Calculated properties

formula; symmetry; case; functional; remark; result
tetragonal AlBP2; P-4m2, no. 115; +1% biaxial strain in the (001) plane, other dimensions held; B3LYP; -; calculated Eg 2.20 eV
tetragonal ordered Cd0.5Hg0.5S; P-4m2, no. 115; at 8 GPa; MGGAC; -; calculated Eg 1.36 eV
monoclinic In2CuSn; Pm, no. 6; -; GGA-PBEsol; -; volume 21.6 Å^3/atom
orthorhombic ordered PbGe0.5Si3.5; Imm2, no. 44; -; PET-OMat-S (machine-learned potential); without LO-TO splitting; maximum zone-center phonon frequency (no LO-TO splitting) 450 cm^-1
monoclinic LaGaSe2; P21, no. 4; at 2 GPa; HSE06 hybrid DFT; without LO-TO splitting; maximum zone-center phonon frequency (no LO-TO splitting) 236 cm^-1
hexagonal YHfPt4Ga2; P-6m2, no. 187; -; HSE06 hybrid DFT; doubtful: it includes the strain energy of another functional's geometry; E_f -1.19 eV atom⁻¹
orthorhombic Co4Pd; Immm, no. 71; -; GAM; -; "N(E) within ~0.2 eV of EF 1.183 states/eV per atom; spin polarization near EF -77.02 %; max. atomic spin moment ms 1.971 μB"
monoclinic SrCa4CdSe6; C2/m, no. 12; -1.2% biaxial strain in the (010) plane; GGA-PBEsol; -; "energy difference ΔE with respect to the unstrained lattice 2.361 meV/atom; ⟨σ∥⟩ (tension positive) -1.253 GPa"